{"compound": "SnC", "space_group": "P-4m2, no. 115", "method": "PBEsol", "volume [Å³ per atom]": 17}
{"compound": "stannite Cu2CdGeSe4", "space_group": "I-42m", "system": "+2% biaxial strain in the (001) plane", "method": "PBEsol", "volume [Å³ per atom]": 23}